First-principles data

At the BEEF-vdW level, CoPt$_4$Ni$_3$Si$_4$ (#6) shows an average DOS within approximately ±0.4 eV of the Fermi level of 0.308 states/eV per atom.
At the DFT (LDA) level, Cu$_2$HgGeTe$_4$ (#39) shows an average DOS within approximately ±0.4 eV of the Fermi level of 0.357 states/eV per atom.